Formula  Symmetry  System  measured  Method  CBM depth below vacuum [eV]
rock-salt BaTe  Fm-3m  (110) surface, 19.7 Å film  BaTe (cubic, Fm-3m): electron affinity 1.43 eV (298 K)  r²SCAN  2.54